Q: What does r2SCAN+rVV10 give for the removal of one surface atom as GeI2(g) on germanium (100) surface, initially bare with p(2×2) buckled dimers, with 7.8 × 10¹⁴ I atoms/cm² adsorbed (cell area 1.28 nm²) (remark: not checked against measurements; a rebuilt layer, which a real surface needn't reach; an upper bound)?
A: The removal energy at the easiest site found, with any ligands taken from the surface is 0.99 eV.